Formula  Space group  Functional  Result
AuCa2Ir  Fm-3m, #225  DFT-PBE  volume per atom 21.8 Å³/atom
LiPb2NbO5  I4mm  vdW-DF-cx  magnetic moment 0.00 Bohr magnetons per atom
La6MgInC2  P4/mmm  r²SCAN+rVV10  volume per atom 29.1 Å³/atom
Br4CsIn  P4/n, #85  r²SCAN+rVV10  formation energy from the elements -1.39 eV/atom